DFT results

single gas-phase pair of neutral Na and Al atoms, lowest electronic state found, head-on collision, by centre-of-mass energy by scalar-relativistic ωB97M-V (remark: not checked against measurements) => distance of closest approach (at 1 eV) 2.114 Å, distance of closest approach (at 3 eV) 1.807 Å, distance of closest approach (at 10 eV) 1.372 Å, distance of closest approach (at 30 eV) 1.050 Å, distance of closest approach (at 100 eV) 0.788 Å, distance of closest approach (at 300 eV) 0.568 Å
low quartz (silica), Se_O, net spin 1 μB at charge -1 and 0 μB at charge -2, in a metastable form at charge -2 by r²SCAN (remark: one charge is never the lowest (negative U); it has rearranged away from the named sites; one charge would lose its carrier to a band; this method missed its lab check) => transition level above valence band (-1/-2) 6.70 eV, transition level below conduction band (-1/-2) -0.09 eV
face-centered cubic cobalt, Co vacancy (v_Co) diffusion, path: a nearest-neighbour hop by RPBE (remark: this method missed its lab check) => migration volume (positive if pressure raises the barrier) 1.6 Å³, slope of the migration barrier with tensile biaxial strain in the (111) plane (minimum over orientations) -37 meV/%, slope of the migration barrier with tensile biaxial strain in the (111) plane (maximum over orientations) -18 meV/%, slope of the migration barrier with tensile strain under uniaxial stress along [100] (minimum over orientations) -70 meV/%, slope of the migration barrier with tensile strain under uniaxial stress along [100] (maximum over orientations) 28 meV/%
hydroxylated β-Ga₂O₃(010) (5.8 terminal OH/nm², 5.8 bridging OH/nm²), C atom (in C2H6Ga; bonded to 3 H and Ga; one of 2 alike) of the adsorbed product of the step O-H* + GaMe3 → O-GaMe2* + CH4, coverage 0.73 per nm² by r²SCAN ΔSCF on r²SCAN+rVV10 geometries (remark: not checked against measurements; the product may have lower forms) => core-level C 1s binding-energy shift (relative to C bonded to 3 H and Ga in gaseous GaMe3) -1.09 eV, initial-state part of the C 1s shift (relative to C bonded to 3 H and Ga in gaseous GaMe3) 0.12 eV, final-state (screening) part of the C 1s shift (relative to C bonded to 3 H and Ga in gaseous GaMe3) -1.21 eV
amorphous HfO2 with 6.7 OH per nm², reaction [C3H7O]* + HfCp(NMe2)3 → NMe2* + [C3H7O]Hf(C5H5)(NMe2)2 (HfCp(NMe2)3 = (cyclopentadienyl)tris(dimethylamido)hafnium) at a full inhibitor layer of isopropanol (bound by iPrOH + OH* → C3H7O* + H2O; 5.0 per nm²), less one molecule per cell,, 1.19 nm² cell, gas at 10 Pa by transition-state theory on r²SCAN+rVV10 (remark: not checked against measurements; from a constrained structure, not a true saddle; one patch of a glass that a learned potential made; the final products' energy is unknown; with estimated vibrations) => log10 of the net rate per site in s⁻¹, ignoring competing reactions (150 °C) -48.9, log10 of the net rate per site in s⁻¹, ignoring competing reactions (250 °C) -40.9, log10 of the net rate per site in s⁻¹, ignoring competing reactions (350 °C) -35.5
near-interface Ge dangling bond with three Ge back-bonds at GeO₂/Ge(001), 0.9 Å into the Ge from interface 1, total charge 0, reaction: Ge-H + H2O → Ge-OH + H2 by r²SCAN (remark: one path at one site in one model; the products have a lower arrangement; only H's modes are counted; not checked against measurements) => zero-point correction to the forward barrier (with hydrogen) -0.158 eV, zero-point correction to the forward barrier (with deuterium) -0.112 eV, zero-point correction to the reverse barrier (with hydrogen) -0.046 eV, zero-point correction to the reverse barrier (with deuterium) -0.032 eV, zero-point correction to the reaction energy (with hydrogen) -0.112 eV, zero-point correction to the reaction energy (with deuterium) -0.079 eV
amorphous InGaZnO₄ (a-InGaZnO₄), O atom (bonded to 2 Ga and 1 Zn; to 1 In, 2 Ga and 1 Zn without the defect; 3.09 Å from the defect) at an O vacancy (charge +2; the missing O was bonded to 2 Ga and 1 Zn; nearest metals Zn at 1.9 Å, Ga at 2.1 Å, Ga at 2.7 Å, In at 3.6 Å and Ga at 3.8 Å) by r²SCAN (remark: not checked against measurements; a learned potential made the glass; includes a lasting rearrangement of the glass; without the cell's charged background, about 0.2 eV higher per unit of positive charge; with the core hole its sign may differ) => initial-state O 1s binding-energy shift (relative to its element's mean in the defect-free film) 0.40 eV, initial-state O 1s binding-energy shift (relative to the same atom without the defect) -0.12 eV
non-crystalline ZrO₂, reaction Zr-O + HCl → Zr-Cl + H-O of one molecule with one Zr-O bond, at one 2.02 Å bond picked as typical, with the attacked Zr bonded to 7 O, and the leaving O to 3 Zr at angles of 107° and 145° to the bond, in the product by r²SCAN+rVV10 (remark: a learned potential made the glass; other bonds change too; the molecule falls apart with no barrier; the attacked bond doesn't fully break) => Bader charge of the attacked Zr 2.64 e, Bader charge of the leaving O -1.32 e, Bader charge of the molecule's Cl -0.70 e, Bader charge of the transferred H 0.64 e